Simulation summary

When Ru(cyclo[CCHCHCHCH]) at the Al/Ru mixed-terminated RuAl(110) surface is calculated with rev-vdW-DF2 (remark: an adsorbate's ring lies on the surface, and has nearly left its metal), the shortest bond from adsorbate Ru to surface Ru is 2.40 Å, the shortest bond from adsorbate Ru to surface Al is 2.51 Å, the shortest bond from adsorbate C to surface Al is 2.28 Å, the shortest bond from adsorbate C to surface Ru is 2.25 Å, the Ru-C bond length within the adsorbate is 1.95 Å and the longest C-C bond length within the adsorbate is 1.49 Å.

When a freestanding (101)-oriented HfO2 thin film 12 cation layers thick, cut from the ferroelectric orthorhombic Pca2_1 phase (polar axis c, with 1 × (OH⁻ added on the positive face and H⁺ added on the negative face) per 36 Å² cell) is calculated with r²SCAN+rVV10 (remark: not checked against measurements; the bare film is only metastable), the energy change from the bare film (per pair of charges put on the faces, taking up H2O, negative if favorable) is -4.387 eV.

We ran RPBE ΔSCF on r²SCAN+rVV10 geometries on a C atom (in C7H9Ru; bonded to 3 C and Ru) of the adsorbed product of the step Ru(EtCp)2 → Ru(EtCp)* + EtCp* on p(2×2)-O/Ir(111) (0.25 ML, fcc hollow) (coverage 0.98 per nm²) (remark: its lab check passed, but had no case like this; the product may have lower forms) and found that its core-level C 1s binding energy (from the Fermi level, calibrated to one measured line) is 284.67 eV.

When the reaction of F⁻ with SiF2-NH in ring SiF2NH(SiH2NH)3 in water, cleaving the Si-N bond (cluster model of silicon nitride) (3 further explicit waters, etchant at 1 mol/L, associative path) is calculated with r²SCAN-D4/SMD//B3LYP-D4 (remark: this method missed its lab check; the change with temperature is unreliable; ωB97M-V's Si-N barriers are far below those from measured etch rates), the log10 of the Eyring rate per bond in s⁻¹ (80 °C, 1 mol/L of etchant) is 3.5.